ordered Cd₀.₅Zn₀.₅Te (110) surface (Pmc2₁), 3.8 Å thick film / PBEsol+D3(BJ) / E_vac − E_CBM: 3.55 eV
Al4PAsSb2 (P3m1), (11-20) surface, 8.3 Å film / optB88-vdW / E_vac − E_CBM: 3.83 eV
LaCu₂InO₄ (112̄0) surface (P3̄m1), 7.2 Å thick film / r2SCAN+rVV10 / E_vac − E_CBM: 3.16 eV
KLiO (001) surface (Cmce), 6.4 Å thick film / HLE16 / E_vac − E_CBM: 1.45 eV
YInI6 (C2), sheet, 3 layers / DFT-LDA / E_vac − E_CBM: 5.01 eV
PbBiO₂Cl (110) surface (Cmcm), 5.1 Å thick film / HSE06 hybrid DFT / E_vac − E_CBM: 2.08 eV
lithium niobate-type MgTiO₃ (112̄0) surface, 5.1 Å thick film / HSE06 hybrid DFT / E_vac − E_CBM: 2.63 eV
KScO₂ (112̄0) surface (P6₃/mmc), 6.4 Å thick film / DFT-LDA / E_vac − E_CBM: 1.20 eV
Rb₂AgCoCl₆ (101̄0) surface (P3̄m1), 17.8 Å thick film / WC / E_vac − E_CBM: 3.85 eV
Ga₂SiS (110) surface (I4̄2d), 11.7 Å thick film / r2SCAN+D3(BJ)-ATM / E_vac − E_CBM: 4.11 eV
PbClBr (Pnma), (110) surface, 3.9 Å film / rev-vdW-DF2 / E_vac − E_CBM: 3.87 eV
LiBeAs (P63mc), (11-20) surface, 3.8 Å film / rev-vdW-DF2 / E_vac − E_CBM: 2.98 eV
GeO₂ (100) surface (Pna2₁), 5.2 Å thick film / r2SCAN meta-GGA / E_vac − E_CBM: 4.22 eV
ordered Ga₀.₅Al₀.₅Cl₂ (001) surface (P2₁/c), 4.7 Å thick film / DFT (PBEsol) / E_vac − E_CBM: 2.52 eV
MgTe, (010)-cut slab, thickness ≈ 14 Å, Se substituted for the outermost Te / DFT-LDA / E_vac − E_CBM: 3.90 eV
WMoSe₂Te₂ (C2/m), nanosheet, 1L / r2SCAN+D3(BJ) (remark: doubtful) / E_vac − E_CBM: 4.19 eV
Tl2MnSiSe4 (I-42m), (100) surface, 4.0 Å film / HISS (remark: not the ground state) / E_vac − E_CBM: 4.81 eV
Pb₂CdSnTe₄ (110) surface (P4mm), 15.8 Å thick film / HSE06 hybrid DFT (remark: doubtful) / E_vac − E_CBM: 4.10 eV
MgAgCl₃ (112̄0) surface (R3̄), 9.7 Å thick film / DFT (PBEsol) / E_vac − E_CBM: 4.07 eV
ZrSn₄S₁₀, nanosheet / optB88-vdW / E_vac − E_CBM: 5.95 eV
Pb₄CdS₅ (100) surface (Immm), 8.2 Å thick film / HSE06 hybrid DFT (remark: doubtful: the cells may differ in a second way, such as a distortion that only some of them made, so their differences needn't come from the stated change) / E_vac − E_CBM: 3.05 eV
BiAs3Se6 (P21/m), (010) surface, 7.7 Å film / DFT (PBEsol) / E_vac − E_CBM: 4.62 eV
HgTlCl (100) surface (P4/nmm), 8.7 Å thick film / HSE06 hybrid DFT / E_vac − E_CBM: 3.42 eV
TiSiO₄ (100) surface (P4̄2₁m), 6.6 Å thick film / HSE12 / E_vac − E_CBM: 4.67 eV
Cs₂LuAgF₆ (110) surface (Fm3̄m), 6.4 Å thick film / DFT (PBEsol) / E_vac − E_CBM: 3.18 eV
Zr3Se4Te2 (C2/m), sheet, 2 layers / MS1 / E_vac − E_CBM: 5.01 eV
SrHgO₂, (112̄0)-cut slab, thickness ≈ 12 Å, Cd substituted for the outermost Hg / HSE06 hybrid DFT / E_vac − E_CBM: 1.78 eV
Cd₅SSe₃Te (112̄0) surface (R3m), 6.5 Å thick film / HSE06 hybrid DFT / E_vac − E_CBM: 3.78 eV
InGaAlP3 (Cc), (010) surface, 11.9 Å film / DFT-LDA / E_vac − E_CBM: 4.29 eV
Ga₆SbAs₅ (101̄0) surface (P31m), 6.1 Å thick film / r2SCAN meta-GGA / E_vac − E_CBM: 4.46 eV
ordered Ge₀.₄Si₀.₆ (110) surface (C2/c), H-terminated 9.3 Å slab / HSEsol / E_vac − E_CBM: 3.22 eV
Ba₂Nb₂O₇ (110) surface (C2/m), 12.4 Å thick film / HISS+SOC / E_vac − E_CBM: 1.50 eV